Relaxed structures from a DFT study of the reaction GaCl3(g) → GaCl2* + Cl* (dissociative adsorption; GaCl2 goes to the Ga atom and Cl to the N atom) at two top atoms that face each other across a trough (bare Ga and bare N) on clean GaN(10-10)

They can include metastable forms and reference structures, such as a clean host or a free molecule. Learned potentials proposed many of the starting structures, and made any amorphous part.

A slab (Cl3Ga49H16N48), relaxed in r2SCAN+rVV10 with the first 48 atoms held:
116
Lattice="12.7076 0 0 0 10.3482 0 0 0 25" pbc="T T F"
H 0 4.658 6
H 3.177 4.658 6
H 6.354 4.658 6
H 9.531 4.658 6
H 0 9.832 6
H 3.177 9.832 6
H 6.354 9.832 6
H 9.531 9.832 6
H 0 2.281 6.529
H 3.177 2.281 6.529
H 6.354 2.281 6.529
H 9.531 2.281 6.529
H 0 7.455 6.529
H 3.177 7.455 6.529
H 6.354 7.455 6.529
H 9.531 7.455 6.529
Ga 0 0 7.483
Ga 3.177 0 7.483
Ga 6.354 0 7.483
Ga 9.531 0 7.483
N 0 1.949 7.483
N 3.177 1.949 7.483
N 6.354 1.949 7.483
N 9.531 1.949 7.483
Ga 0 5.174 7.483
Ga 3.177 5.174 7.483
Ga 6.354 5.174 7.483
Ga 9.531 5.174 7.483
N 0 7.123 7.483
N 3.177 7.123 7.483
N 6.354 7.123 7.483
N 9.531 7.123 7.483
Ga 1.589 2.587 8.4
Ga 4.765 2.587 8.4
Ga 7.942 2.587 8.4
Ga 11.119 2.587 8.4
N 1.589 4.536 8.4
N 4.765 4.536 8.4
N 7.942 4.536 8.4
N 11.119 4.536 8.4
Ga 1.589 7.761 8.4
Ga 4.765 7.761 8.4
Ga 7.942 7.761 8.4
Ga 11.119 7.761 8.4
N 1.589 9.71 8.4
N 4.765 9.71 8.4
N 7.942 9.71 8.4
N 11.119 9.71 8.4
N 1.602 1.92 10.235
N 4.764 1.924 10.213
N 7.95 1.929 10.213
N 11.121 1.921 10.23
Ga 1.592 5.133 10.248
Ga 4.751 5.131 10.242
Ga 7.949 5.14 10.238
Ga 11.122 5.135 10.248
N 1.587 7.104 10.218
N 4.752 7.092 10.206
N 7.941 7.103 10.224
N 11.113 7.108 10.233
Ga 4.734 10.319 10.211
Ga 7.966 10.322 10.212
Ga 1.598 10.305 10.269
Ga 11.118 10.305 10.267
N 6.353 9.649 11.038
Ga 0.011 2.584 11.121
Ga 6.348 2.628 11.076
Ga 9.533 2.593 11.114
N 6.357 4.55 11.138
Ga 6.325 7.706 11.117
Ga 0.007 7.757 11.124
Ga 3.184 7.755 11.127
Ga 9.52 7.762 11.119
Ga 3.196 2.58 11.152
N -0.001 4.522 11.162
N 3.173 4.511 11.157
N 9.532 4.53 11.166
N 0 9.695 11.186
N 3.208 9.702 11.216
N 9.5 9.704 11.219
Ga 6.335 10.341 12.774
N 6.368 1.908 12.889
N 3.177 7.086 12.945
N 0.009 1.899 13.019
N 9.526 1.909 13.021
N 6.319 7.093 13.008
N 9.501 7.112 13.03
N 12.705 7.083 13.018
N 3.221 1.883 13.053
Ga 0.007 5.13 13.089
Ga 3.193 5.129 13.087
Ga 6.338 5.132 13.076
Ga 9.52 5.139 13.093
Ga 0.012 10.299 13.119
Ga 9.511 10.331 13.141
Ga 3.206 10.297 13.153
Ga 7.919 2.733 13.622
Ga 1.617 2.711 13.66
Ga 11.128 2.731 13.65
Ga 1.617 7.862 13.675
Ga 7.892 7.875 13.656
Ga 11.121 7.897 13.66
Ga 4.823 2.674 13.793
N 4.773 4.488 13.842
N 1.594 4.505 13.869
N 7.931 4.519 13.874
N 11.115 4.524 13.879
Ga 4.712 7.724 13.922
N 1.609 9.665 13.917
N 4.922 9.663 13.929
N 11.098 9.691 13.917
N 7.786 9.734 13.956
Ga 6.244 9.999 15.33
Cl 5.701 1.799 15.937
Cl 4.192 7.167 15.963
Cl 6.916 8.972 17.068

A slab (Cl3Ga49H16N48), relaxed in r2SCAN+rVV10 with the first 48 atoms held:
116
Lattice="12.7076 0 0 0 10.3482 0 0 0 25" pbc="T T F"
H 0 4.658 6
H 3.177 4.658 6
H 6.354 4.658 6
H 9.531 4.658 6
H 0 9.832 6
H 3.177 9.832 6
H 6.354 9.832 6
H 9.531 9.832 6
H 0 2.281 6.529
H 3.177 2.281 6.529
H 6.354 2.281 6.529
H 9.531 2.281 6.529
H 0 7.455 6.529
H 3.177 7.455 6.529
H 6.354 7.455 6.529
H 9.531 7.455 6.529
Ga 0 0 7.483
Ga 3.177 0 7.483
Ga 6.354 0 7.483
Ga 9.531 0 7.483
N 0 1.949 7.483
N 3.177 1.949 7.483
N 6.354 1.949 7.483
N 9.531 1.949 7.483
Ga 0 5.174 7.483
Ga 3.177 5.174 7.483
Ga 6.354 5.174 7.483
Ga 9.531 5.174 7.483
N 0 7.123 7.483
N 3.177 7.123 7.483
N 6.354 7.123 7.483
N 9.531 7.123 7.483
Ga 1.589 2.587 8.4
Ga 4.765 2.587 8.4
Ga 7.942 2.587 8.4
Ga 11.119 2.587 8.4
N 1.589 4.536 8.4
N 4.765 4.536 8.4
N 7.942 4.536 8.4
N 11.119 4.536 8.4
Ga 1.589 7.761 8.4
Ga 4.765 7.761 8.4
Ga 7.942 7.761 8.4
Ga 11.119 7.761 8.4
N 1.589 9.71 8.4
N 4.765 9.71 8.4
N 7.942 9.71 8.4
N 11.119 9.71 8.4
N 1.587 1.93 10.218
N 4.752 1.917 10.206
N 7.941 1.929 10.224
N 11.113 1.934 10.232
Ga 4.735 5.145 10.212
Ga 7.966 5.148 10.212
N 1.602 7.094 10.235
N 4.764 7.098 10.213
N 7.95 7.103 10.213
N 11.121 7.095 10.23
Ga 1.592 10.307 10.248
Ga 4.751 10.305 10.242
Ga 7.949 10.314 10.238
Ga 11.122 10.309 10.248
Ga 1.599 5.131 10.269
Ga 11.118 5.131 10.267
N 6.353 4.475 11.04
Ga 6.326 2.533 11.116
Ga 0.007 2.583 11.123
Ga 3.184 2.581 11.128
Ga 9.521 2.588 11.119
Ga 0.011 7.758 11.121
Ga 6.348 7.802 11.076
Ga 9.533 7.767 11.114
N 6.358 9.724 11.137
N 0 4.521 11.186
N 3.208 4.528 11.217
N 9.5 4.531 11.22
Ga 3.196 7.754 11.153
N -0.001 9.696 11.161
N 3.172 9.685 11.157
N 9.532 9.704 11.166
Ga 6.335 5.166 12.777
N 3.177 1.913 12.947
N 6.369 7.082 12.889
N 6.32 1.919 13.004
N 9.502 1.938 13.029
N 12.704 1.91 13.017
N 0.01 7.073 13.017
N 9.525 7.083 13.022
Ga 0.012 5.125 13.118
Ga 9.51 5.157 13.143
N 3.22 7.057 13.053
Ga 0.007 10.305 13.089
Ga 3.192 10.303 13.086
Ga 6.338 10.307 13.074
Ga 9.52 10.313 13.092
Ga 3.207 5.123 13.154
Ga 7.918 7.909 13.622
Ga 11.128 7.905 13.65
Ga 1.616 2.689 13.677
Ga 7.893 2.701 13.655
Ga 11.121 2.724 13.66
Ga 1.617 7.886 13.659
Ga 4.823 7.848 13.796
N 4.772 9.663 13.837
Ga 4.714 2.548 13.923
N 1.608 4.491 13.917
N 4.922 4.488 13.931
N 11.098 4.518 13.918
N 1.594 9.68 13.869
N 7.931 9.696 13.874
N 11.115 9.698 13.878
N 7.785 4.558 13.96
Ga 6.242 4.824 15.336
Cl 5.699 6.977 15.936
Cl 4.213 1.988 15.967
Cl 6.909 3.828 17.093

A slab (Cl3Ga49H16N48), relaxed in r2SCAN+rVV10 with the first 48 atoms held:
116
Lattice="12.7076 0 0 0 10.3482 0 0 0 25" pbc="T T F"
H 0 4.658 6
H 3.177 4.658 6
H 6.354 4.658 6
H 9.531 4.658 6
H 0 9.832 6
H 3.177 9.832 6
H 6.354 9.832 6
H 9.531 9.832 6
H 0 2.281 6.529
H 3.177 2.281 6.529
H 6.354 2.281 6.529
H 9.531 2.281 6.529
H 0 7.455 6.529
H 3.177 7.455 6.529
H 6.354 7.455 6.529
H 9.531 7.455 6.529
Ga 0 0 7.483
Ga 3.177 0 7.483
Ga 6.354 0 7.483
Ga 9.531 0 7.483
N 0 1.949 7.483
N 3.177 1.949 7.483
N 6.354 1.949 7.483
N 9.531 1.949 7.483
Ga 0 5.174 7.483
Ga 3.177 5.174 7.483
Ga 6.354 5.174 7.483
Ga 9.531 5.174 7.483
N 0 7.123 7.483
N 3.177 7.123 7.483
N 6.354 7.123 7.483
N 9.531 7.123 7.483
Ga 1.589 2.587 8.4
Ga 4.765 2.587 8.4
Ga 7.942 2.587 8.4
Ga 11.119 2.587 8.4
N 1.589 4.536 8.4
N 4.765 4.536 8.4
N 7.942 4.536 8.4
N 11.119 4.536 8.4
Ga 1.589 7.761 8.4
Ga 4.765 7.761 8.4
Ga 7.942 7.761 8.4
Ga 11.119 7.761 8.4
N 1.589 9.71 8.4
N 4.765 9.71 8.4
N 7.942 9.71 8.4
N 11.119 9.71 8.4
N 1.591 1.922 10.218
N 4.768 1.927 10.218
N 7.93 1.926 10.23
N 11.117 1.923 10.223
Ga 1.587 5.134 10.243
Ga 4.764 5.132 10.243
Ga 7.941 5.133 10.246
Ga 11.119 5.131 10.246
N 1.589 7.101 10.219
N 4.766 7.097 10.216
N 7.935 7.101 10.227
N 11.119 7.098 10.223
Ga 1.591 10.31 10.246
Ga 4.763 10.319 10.227
Ga 7.952 10.312 10.236
Ga 11.125 10.307 10.248
Ga 0.003 2.585 11.109
Ga 3.184 2.594 11.113
Ga 6.337 2.6 11.133
Ga 9.526 2.586 11.112
Ga 3.184 7.747 11.113
Ga 6.339 7.742 11.127
Ga 0.002 7.759 11.11
Ga 9.528 7.76 11.109
N 6.345 9.687 11.138
N -0.001 4.521 11.161
N 3.175 4.526 11.151
N 6.352 4.531 11.161
N 9.53 4.522 11.161
N 0.009 9.695 11.17
N 3.196 9.69 11.169
N 9.534 9.697 11.162
N -0.001 1.899 13.002
N 3.179 1.911 12.963
N 6.328 1.915 13.022
N 9.526 1.902 13.003
N 0.001 7.077 13.002
N 3.171 7.083 12.972
N 6.332 7.081 13.019
N 9.528 7.075 13
Ga 3.156 10.33 13.035
Ga 6.411 10.331 12.973
Ga 0.002 5.126 13.087
Ga 3.18 5.12 13.074
Ga 6.339 5.116 13.09
Ga 9.527 5.126 13.086
Ga 0.011 10.303 13.098
Ga 9.543 10.305 13.088
Ga 1.595 2.717 13.636
Ga 11.118 2.722 13.641
Ga 1.593 7.888 13.642
Ga 7.935 7.884 13.636
Ga 11.118 7.891 13.641
Ga 7.933 2.719 13.65
Ga 4.73 2.694 13.812
Ga 4.734 7.752 13.808
N 1.59 4.509 13.881
N 4.756 4.522 13.889
N 7.938 4.512 13.883
N 11.118 4.513 13.886
N 1.616 9.685 13.9
N 4.816 9.684 13.873
N 7.935 9.683 13.854
N 11.127 9.682 13.894
Ga 5.052 9.975 15.714
Cl 4.174 1.712 16.03
Cl 4.276 7.748 16.125
Cl 6.699 10.018 17.059

A slab (Cl3Ga49H16N48), relaxed in r2SCAN+rVV10 with the first 48 atoms held:
116
Lattice="12.7076 0 0 0 10.3482 0 0 0 25" pbc="T T F"
H 0 4.658 6
H 3.177 4.658 6
H 6.354 4.658 6
H 9.531 4.658 6
H 0 9.832 6
H 3.177 9.832 6
H 6.354 9.832 6
H 9.531 9.832 6
H 0 2.281 6.529
H 3.177 2.281 6.529
H 6.354 2.281 6.529
H 9.531 2.281 6.529
H 0 7.455 6.529
H 3.177 7.455 6.529
H 6.354 7.455 6.529
H 9.531 7.455 6.529
Ga 0 0 7.483
Ga 3.177 0 7.483
Ga 6.354 0 7.483
Ga 9.531 0 7.483
N 0 1.949 7.483
N 3.177 1.949 7.483
N 6.354 1.949 7.483
N 9.531 1.949 7.483
Ga 0 5.174 7.483
Ga 3.177 5.174 7.483
Ga 6.354 5.174 7.483
Ga 9.531 5.174 7.483
N 0 7.123 7.483
N 3.177 7.123 7.483
N 6.354 7.123 7.483
N 9.531 7.123 7.483
Ga 1.589 2.587 8.4
Ga 4.765 2.587 8.4
Ga 7.942 2.587 8.4
Ga 11.119 2.587 8.4
N 1.589 4.536 8.4
N 4.765 4.536 8.4
N 7.942 4.536 8.4
N 11.119 4.536 8.4
Ga 1.589 7.761 8.4
Ga 4.765 7.761 8.4
Ga 7.942 7.761 8.4
Ga 11.119 7.761 8.4
N 1.589 9.71 8.4
N 4.765 9.71 8.4
N 7.942 9.71 8.4
N 11.119 9.71 8.4
N 1.602 1.92 10.235
N 4.764 1.924 10.213
N 7.95 1.929 10.213
N 11.121 1.921 10.23
Ga 1.592 5.133 10.248
Ga 4.751 5.131 10.242
Ga 7.949 5.14 10.238
Ga 11.122 5.135 10.248
N 1.587 7.104 10.218
N 4.752 7.091 10.207
N 7.941 7.103 10.224
N 11.113 7.108 10.233
Ga 4.734 10.319 10.211
Ga 7.966 10.322 10.212
Ga 1.598 10.305 10.269
Ga 11.118 10.305 10.267
N 6.353 9.649 11.039
Ga 0.011 2.584 11.121
Ga 6.348 2.628 11.076
Ga 9.533 2.593 11.114
N 6.357 4.55 11.138
Ga 6.326 7.706 11.118
Ga 0.007 7.757 11.123
Ga 3.184 7.755 11.128
Ga 9.52 7.762 11.119
Ga 3.196 2.58 11.152
N -0.001 4.522 11.161
N 3.173 4.511 11.157
N 9.532 4.53 11.166
N 0 9.695 11.186
N 3.208 9.702 11.216
N 9.5 9.704 11.219
Ga 6.335 10.341 12.774
N 6.368 1.908 12.89
N 3.177 7.086 12.947
N 0.009 1.899 13.018
N 9.526 1.908 13.021
N 6.32 7.092 13.007
N 9.501 7.112 13.03
N 12.704 7.083 13.018
N 3.221 1.883 13.053
Ga 0.007 5.13 13.088
Ga 3.193 5.129 13.087
Ga 6.338 5.132 13.076
Ga 9.52 5.138 13.093
Ga 0.012 10.299 13.119
Ga 9.511 10.331 13.141
Ga 3.207 10.296 13.153
Ga 7.919 2.732 13.622
Ga 1.617 2.711 13.659
Ga 11.128 2.731 13.65
Ga 1.616 7.863 13.674
Ga 7.892 7.875 13.656
Ga 11.121 7.897 13.66
Ga 4.822 2.674 13.793
N 4.773 4.488 13.843
N 1.594 4.504 13.868
N 7.931 4.519 13.874
N 11.114 4.524 13.879
Ga 4.713 7.723 13.923
N 1.61 9.665 13.917
N 4.921 9.662 13.929
N 11.098 9.691 13.917
N 7.785 9.735 13.956
Ga 6.242 10 15.331
Cl 5.695 1.798 15.938
Cl 4.209 7.167 15.968
Cl 6.924 8.98 17.069
